DFT results

At the transition-state theory on HSE06-D3(BJ)//r2SCAN+rVV10 with a ωB97M-V cluster correction level, the etch step (*O)2Si(CH3)2 + H2O(g) → (*O)2Si(CH3)(OH) + CH4(g) (H2O replacing CH3) on a-SiO2 with 4.1 Si-CH3 groups/nm² (Si site with initial bond lengths Si-O 1.64, 1.65 Å and Si-C 1.84, 1.85 Å, breaking the 1.85 Å bond, 1.45 nm² cell) (remark: r2SCAN+rVV10 missed its lab check on barriers; may include the release of crowding strain; one patch of a glass that a learned potential made; one site of one small amorphous model) shows a base-10 logarithm of the first-order rate constant in s⁻¹ for reaction of the adsorbed reactant at 25 °C of -28.2, a base-10 logarithm of the first-order rate constant in s⁻¹ for reaction of the adsorbed reactant at 250 °C of -11.4 and a base-10 logarithm of the first-order rate constant in s⁻¹ for reaction of the adsorbed reactant at 600 °C of -2.5.

At the transition-state theory on r2SCAN+rVV10 level, the reaction SiH2Cl* → SiH2* + Cl* (decomposition of an adsorbed fragment; the group's Cl moves to a surface Si atom that is three or more bonds from its site, and its Si atom bonds to a surface Si atom that is two bonds from its site) at the two atoms of one dimer (Si-SiH2Cl and Si-Cl) on otherwise uncovered silicon (001) surface with 2×1 periodicity (surface supercell of 2.36 nm²) (remark: this method missed its lab check on barriers; a state with two lone dangling bonds may have a lower, spin-polarized form; the reference surface relaxed to a lower form) shows a common logarithm of the reaction rate constant over the barrier (s⁻¹) at T = 400 °C of 7.6.

According to transition-state theory on r2SCAN+rVV10, the reaction O-H* + TiBr4 → O-TiBr3* + HBr (first ligand exchange) on hydroxylated anatase TiO2(001), with 4.7 terminal OH per nm² (1.28 nm² cell) (remark: this method missed its lab check on barriers; a lower path may exist; other bonds change too) has a log₁₀ of the first-order rate constant for reaction from the adsorbed state, in s⁻¹, at 100 °C of 3.2, a log₁₀ of the first-order rate constant for reaction from the adsorbed state, in s⁻¹, at 200 °C of 5.2, a log₁₀ of the first-order rate constant for reaction from the adsorbed state, in s⁻¹, at 300 °C of 6.6 and a log₁₀ of the first-order rate constant for reaction from the adsorbed state, in s⁻¹, at 400 °C of 7.5.

At the transition-state theory on rev-vdW-DF2//r2SCAN+rVV10 level, the reaction SiH3* → SiH2* + H* (decomposition of an adsorbed fragment; the group's H moves to a surface Ga atom that is two bonds from its site, and its Si atom bonds to a surface P atom that is three or more bonds from its site) at two bonded surface atoms (Ga-SiH3 and P-H) on GaP(110) slab, otherwise clean (simulation cell of area 1.25 nm²) (remark: r2SCAN+rVV10 missed its lab check on barriers) shows a decadic logarithm of the unimolecular rate constant in s⁻¹ for barrier crossing at 400 °C of 6.0, a decadic logarithm of the unimolecular rate constant in s⁻¹ for barrier crossing at 550 °C of 7.0 and a decadic logarithm of the unimolecular rate constant in s⁻¹ for barrier crossing at 700 °C of 7.6.

According to transition-state theory on RPBE//r2SCAN+rVV10, the etch step *TaF3 + *F → TaF4(g) (the Ta is an adatom, and takes F from the terrace) on Ta(110) with 7.3 F per nm² on its terrace (1.23 nm² cell) (remark: not checked against measurements; the products lie above the transition state) has a lg k from the beginning of the path, k in s⁻¹, at 25 °C of 10.5, a lg k from the beginning of the path, k in s⁻¹, at 250 °C of 11.3 and a lg k from the beginning of the path, k in s⁻¹, at 600 °C of 11.7.

At the transition-state theory on rev-vdW-DF2//r2SCAN+rVV10 level, the etch step (*N)SiF3 + HCl(g) + NH3(g) → *NH + NH3(g) + SiClF3(g) (HCl breaking the last Si-N back bond, with NH3 as the proton's relay; once the site has reacted with 2 HF) on β-Si3N4(0001) surface with 6.0 NH2 groups and 6.0 NH groups per nm² (in-plane cell area of 1.50 nm²) (remark: r2SCAN+rVV10 missed its lab check on barriers; a higher saddle may lie on the way; a proton is already shared or passed in the adsorbed state; the products lie above the transition state) shows a base-10 logarithm of the first-order rate constant in s⁻¹ for reaction of the adsorbed reactant at 25 °C of -8.3, a base-10 logarithm of the first-order rate constant in s⁻¹ for reaction of the adsorbed reactant at 250 °C of 0.5 and a base-10 logarithm of the first-order rate constant in s⁻¹ for reaction of the adsorbed reactant at 600 °C of 5.2.

At the transition-state theory on rev-vdW-DF2//r2SCAN+rVV10 level, the reaction Si2H5* → SiH2* + SiH3* (decomposition of an adsorbed fragment; the group's SiH3 moves to a surface Ge atom that is three or more bonds from its site, and its Si atom bonds to a surface Ge atom that is two bonds from its site) at the two atoms of one dimer (Ge-Si2H5 and Ge-H) on otherwise uncovered germanium (001) surface with 2×1 periodicity (surface supercell of 2.56 nm²) (remark: r2SCAN+rVV10 missed its lab check on barriers; a higher saddle may lie on the way; a lower path may exist; a state with two lone dangling bonds may have a lower, spin-polarized form; other bonds change too; the reference surface relaxed to a lower form) shows a common logarithm of the reaction rate constant over the barrier (s⁻¹) at T = 300 °C of -4.6, a common logarithm of the reaction rate constant over the barrier (s⁻¹) at T = 400 °C of -2.1 and a common logarithm of the reaction rate constant over the barrier (s⁻¹) at T = 500 °C of -0.2.

According to transition-state theory on HSE06-D3(BJ)//r2SCAN+rVV10, the etch step *Al + *OH + HCl(g) → *Al-Cl + H2O(g) (HCl turning OH into H2O) on alpha-Al2O3(0001) bearing 5.1 terminal OH/nm² and 5.1 bridging OH/nm² (in-plane cell area of 1.37 nm²) (remark: not checked against measurements; a barrierless path may exist; a higher saddle may lie on the way; the products lie above the transition state; the saddle covers only a later part of the step) has a lg(k/s⁻¹) for surmounting the energy barrier from the path's initial geometry at 25 °C of 11.0, a lg(k/s⁻¹) for surmounting the energy barrier from the path's initial geometry at 250 °C of 11.6 and a lg(k/s⁻¹) for surmounting the energy barrier from the path's initial geometry at 600 °C of 11.9.

According to transition-state theory on rev-vdW-DF2//r2SCAN+rVV10, the reaction O-AlEt2* + H2O → O-AlEt(OH)* + C2H6 (co-reactant's ligand exchange; following O-H* + AlEt3 → O-AlEt2* + C2H6; the grafted Al is bonded to two O of the surface) on hydroxylated monoclinic HfO2(001), with 7.6 bridging OH per nm² (1.06 nm² cell) (remark: r2SCAN+rVV10 missed its lab check on barriers; the barrier may be largely the molecule's release from another site) has a log10 of the first-order rate constant in s⁻¹ for barrier crossing from the adsorbed state at 400 °C of 7.1.

At the transition-state theory on rev-vdW-DF2//r2SCAN+rVV10 level, the reaction H* + H* → H2(g) (recombinative desorption) at two neighbouring top atoms (Ge-H and Sn-H) on H-terminated Ge(111) (surface supercell of 1.25 nm²) (remark: r2SCAN+rVV10 missed its lab check on barriers) shows a common logarithm of the reaction rate constant over the barrier (s⁻¹) at T = 300 °C of 3.5, a common logarithm of the reaction rate constant over the barrier (s⁻¹) at T = 400 °C of 5.0 and a common logarithm of the reaction rate constant over the barrier (s⁻¹) at T = 500 °C of 6.0.

According to transition-state theory on r2SCAN+rVV10, the reaction Bi (second layer) + Si (top layer) → Bi (top layer) + Si (second layer) (direct exchange between the top two layers; the two bonded atoms swap places directly, with no adatom or vacancy to help) on clean Si(001)-2×1 with +1.5% in-plane biaxial strain (surface supercell of 2.44 nm²) (remark: not checked against measurements; a bare dimer is flat rather than buckled in some state; on this stretched face a flat dimer may be lower) has a log10 k (s⁻¹) for barrier crossing starting from an intermediate, 400 °C of 6.7, a log10 k (s⁻¹) for barrier crossing starting from an intermediate, 600 °C of 8.1, a log10 k (s⁻¹) for barrier crossing starting from an intermediate, 800 °C of 9.0 and a log10 k (s⁻¹) for barrier crossing starting from an intermediate, 1000 °C of 9.6.

According to transition-state theory on HSE06-D3(BJ)//r2SCAN+rVV10, the reaction O-H* + SiH2Cl2 → O-SiH2Cl* + HCl (first ligand exchange) on hydroxylated wz-ZnO ((10-10)) with surface densities of 3.0 terminal OH, 3.0 bridging OH and 3.0 H2O per nm² (surface supercell of 1.34 nm²) (remark: r2SCAN+rVV10 missed its lab check on barriers; a higher saddle may lie on the way) has a log₁₀ of the first-order rate constant for reaction from the adsorbed state, in s⁻¹, at 400 °C of 6.7.

According to transition-state theory on r2SCAN+rVV10, the reaction O-H* + O-La(C5H5)2* → (O)2La(C5H5)* + CpH (later ligand exchange; following O-H* + LaCp3 → O-La(C5H5)2* + CpH; the grafted La is bonded to one O and two OH of the surface) on hydroxyl-covered (0001) face of hexagonal La2O3 with an areal density of 10.0 OH nm⁻² (surface supercell of 1.20 nm²) (remark: this method missed its lab check on barriers; the products lie above the transition state) has a common logarithm of the reaction rate constant over the barrier (s⁻¹) at T = 100 °C of -0.7, a common logarithm of the reaction rate constant over the barrier (s⁻¹) at T = 200 °C of 2.2, a common logarithm of the reaction rate constant over the barrier (s⁻¹) at T = 300 °C of 4.0 and a common logarithm of the reaction rate constant over the barrier (s⁻¹) at T = 400 °C of 5.3.

At the transition-state theory on r2SCAN+rVV10 level, the reaction O-SnMe3* + H2O → O-SnMe2(OH)* + CH4 (co-reactant's ligand exchange; following O-H* + SnMe4 → O-SnMe3* + CH4; the grafted Sn is bonded to one O of the surface) on hydroxylated rutile SnO2(110), with 4.7 terminal OH and 4.7 bridging OH per nm² (1.29 nm² cell) (remark: this method missed its lab check on barriers; other bonds change too; sensitive to the slab's thickness) shows a log₁₀ of the first-order rate constant for reaction from the adsorbed state, in s⁻¹, at 300 °C of 0.7 and a log₁₀ of the first-order rate constant for reaction from the adsorbed state, in s⁻¹, at 400 °C of 2.3.

At the transition-state theory on r2SCAN+rVV10 level, the reaction Me* → CH2* + H* (ligand's decomposition on a metal; following CH4 → Me* + H) on bare Cu(111) (0.88 nm² cell) shows a common logarithm of the reaction rate constant over the barrier (s⁻¹) at T = 100 °C of -3.4, a common logarithm of the reaction rate constant over the barrier (s⁻¹) at T = 200 °C of 0.1, a common logarithm of the reaction rate constant over the barrier (s⁻¹) at T = 300 °C of 2.4 and a common logarithm of the reaction rate constant over the barrier (s⁻¹) at T = 400 °C of 4.0.

At the transition-state theory on HSE06-D3(BJ)//r2SCAN+rVV10 level, the etch step O2(g) → O (on 1 Mo and 1 S) + O (on 3 Mo) (O2 breaking its O-O bond) on monolayer MoS2 with top-side S vacancies at one per 16 top S sites (in-plane cell area of 1.40 nm²) (remark: not checked against measurements; a lower path may exist; a spin crossing wasn't calculated) shows a base-10 logarithm of the first-order rate constant in s⁻¹ for reaction of the adsorbed reactant at 25 °C of -9.5, a base-10 logarithm of the first-order rate constant in s⁻¹ for reaction of the adsorbed reactant at 250 °C of 0.4 and a base-10 logarithm of the first-order rate constant in s⁻¹ for reaction of the adsorbed reactant at 600 °C of 5.6.

At the transition-state theory on HSE06-D3(BJ)//r2SCAN+rVV10 level, the etch step *Zn + *SH + HF(g) + H2O(g) → *Zn-F + H2O(g) + H2S(g) (HF turning SH into H2S, with H2O as the proton's relay) on zinc-blende ZnS (110) carrying a H2S per top Zn, a third of them as dissociated SH and H (cell area 1.22 nm²) (remark: not checked against measurements; a lower path may exist; the products lie above the transition state; the reference surface relaxed to a lower form) shows a log10 of the first-order rate constant in s⁻¹ for reaction of the adsorbed reactant at 25 °C of -7.1, a log10 of the first-order rate constant in s⁻¹ for reaction of the adsorbed reactant at 250 °C of 1.0 and a log10 of the first-order rate constant in s⁻¹ for reaction of the adsorbed reactant at 600 °C of 5.3.

At the transition-state theory on r2SCAN+rVV10 level, the reaction AsH2* → AsH* + H* (decomposition of an adsorbed fragment; the group's H moves to a surface As atom that is three or more bonds from its site) at two bonded surface atoms (In-AsH2 and As-H) on otherwise clean (110)-oriented InAs surface (surface supercell of 1.57 nm²) (remark: this method missed its lab check on barriers; a higher saddle may lie on the way; the surface rearranged as it relaxed) shows a common logarithm of the reaction rate constant over the barrier (s⁻¹) at T = 400 °C of 3.0, a common logarithm of the reaction rate constant over the barrier (s⁻¹) at T = 550 °C of 4.6 and a common logarithm of the reaction rate constant over the barrier (s⁻¹) at T = 700 °C of 5.7.

According to transition-state theory on rev-vdW-DF2//r2SCAN+rVV10, the reaction O2 → O* + O* (dissociative adsorption) on pristine Ir(111) surface (surface supercell of 1.02 nm²) (remark: r2SCAN+rVV10 missed its lab check on barriers) has a log₁₀ of the first-order rate constant for reaction from the adsorbed state, in s⁻¹, at 100 °C of 11.9.

At the transition-state theory on r2SCAN+rVV10 level, the reaction NH2* + N2H4 → NHNH2* + NH3 (surface group's replacement) on amorphous Si2N2O with 1.7 NH2, 3.4 OH and 3.4 NH per nm² (1.18 nm² cell) (remark: not checked against measurements; its edge-sharing tetrahedra may be unusually reactive; one patch of a glass that a learned potential made) shows a log10 of the first-order rate constant in s⁻¹ for barrier crossing from the adsorbed state at 400 °C of 2.2.

According to transition-state theory on r2SCAN+rVV10, the etch step *Ga + *NH2 + HCl(g) + H2O(g) → *Ga-Cl + H2O(g) + NH3(g) (HCl turning NH2 into NH3, with H2O as the proton's relay) on GaN(0001) with NH2 (θ = 0.75) and NH3 (θ = 0.25) coadsorbed on separate surface Ga atoms (cell area 1.05 nm²) (remark: not checked against measurements; the polar slab has an unscreened field; the saddle may be that of another motion) has a log10 k (k in s⁻¹) at 25 °C, starting from an intermediate of -5.2, a log10 k (k in s⁻¹) at 250 °C, starting from an intermediate of 3.5 and a log10 k (k in s⁻¹) at 600 °C, starting from an intermediate of 8.3.

At the transition-state theory on HSE06-D3(BJ)//r2SCAN+rVV10 level, the reaction AsH2C(CH3)3(g) → AsHC(CH3)3* + H* (dissociative adsorption; AsHC(CH3)3 goes to the Ga atom and H to the Sb atom) at two bonded surface atoms (bare Ga and bare Sb) on bare GaSb(110) (surface supercell of 1.58 nm²) (remark: r2SCAN+rVV10 missed its lab check on barriers) shows a log₁₀ of the first-order rate constant for reaction from the adsorbed state, in s⁻¹, at 400 °C of 3.4, a log₁₀ of the first-order rate constant for reaction from the adsorbed state, in s⁻¹, at 550 °C of 5.1 and a log₁₀ of the first-order rate constant for reaction from the adsorbed state, in s⁻¹, at 700 °C of 6.4.

At the transition-state theory on rev-vdW-DF2//r2SCAN+rVV10 level, the reaction WF6 → WF5* + F* (dissociative adsorption) on bare MgO(100) (1.41 nm² cell) (remark: r2SCAN+rVV10 missed its lab check on barriers) shows a log₁₀ of the first-order rate constant for reaction from the adsorbed state, in s⁻¹, at 100 °C of -2.5, a log₁₀ of the first-order rate constant for reaction from the adsorbed state, in s⁻¹, at 200 °C of 0.9, a log₁₀ of the first-order rate constant for reaction from the adsorbed state, in s⁻¹, at 300 °C of 3.1 and a log₁₀ of the first-order rate constant for reaction from the adsorbed state, in s⁻¹, at 400 °C of 4.6.

At the transition-state theory on rev-vdW-DF2//r2SCAN+rVV10 level, the reaction Ga (adatom) + Si (top layer) → Ga (top layer) + Si (adatom) (an adatom's exchange into the top layer) on clean Si(001)-2×1 with −1.5% in-plane biaxial strain (surface supercell of 2.29 nm²) (remark: not checked against measurements; this method's largest rise lies between other states) shows a common logarithm of the reaction rate constant over the barrier (s⁻¹) at T = 400 °C of 2.2, a common logarithm of the reaction rate constant over the barrier (s⁻¹) at T = 600 °C of 4.7, a common logarithm of the reaction rate constant over the barrier (s⁻¹) at T = 800 °C of 6.3 and a common logarithm of the reaction rate constant over the barrier (s⁻¹) at T = 1000 °C of 7.4.

At the transition-state theory on HSE06-D3(BJ)//r2SCAN+rVV10 level, the etch step *Zr + *OH + HF(g) + H2O(g) → *Zr-F + H2O(g) + H2O(g) (HF turning OH into H2O, with H2O as the proton's relay) on hydroxyl-covered monoclinic ZrO2(001) bearing 7.5 μ-OH per nm² (in-plane cell area of 1.07 nm²) (remark: not checked against measurements; the barrier may be largely the molecule's release from another site; the products lie above the transition state) shows a base-10 logarithm of the first-order rate constant in s⁻¹ for reaction of the adsorbed reactant at 25 °C of 4.2, a base-10 logarithm of the first-order rate constant in s⁻¹ for reaction of the adsorbed reactant at 250 °C of 8.1 and a base-10 logarithm of the first-order rate constant in s⁻¹ for reaction of the adsorbed reactant at 600 °C of 10.1.